1. NH on Al/Ni-terminated NiAl(110) with 5.3 preadsorbed Al(CH3) per nm², surface cell area 0.94 nm²: rev-vdW-DF2 (remark: this method missed its lab check on clean surfaces; an adsorbed state may be short-lived) formation energy relative to NH3(g) and H2(g) 0.01 eV, shift in adsorption energy vs. the clean surface (positive if weaker) 0.32 eV